First-principles data

r2SCAN+rVV10 predicts that YInGa2I6 [R3, No. 146] has an Y 4d orbital occupancy per atom of 1.8, an In 5s orbital occupancy per atom of 1.9, a normalized first moment of the occupied In 5s projected density of states about the VBM of -3.19 eV, an In 5p orbital occupancy per atom of 0.9, a Ga 4s orbital occupancy per atom of 1.9 and a normalized first moment of the occupied Ga 4s projected density of states about the VBM of -3.83 eV. r2SCAN+rVV10 predicts that Ba2AuNpS5 [Cmc2_1, No. 36] has a Ba 5p orbital occupancy per atom of 6.0, an occupied Ba 5p band centre relative to E_F of -12.33 eV, an Au 5d orbital occupancy per atom of 9.5, an occupied Au 5d band centre relative to E_F of -3.80 eV, a Np 6d orbital occupancy per atom of 2.4 and a Np 5f orbital occupancy per atom of 3.9.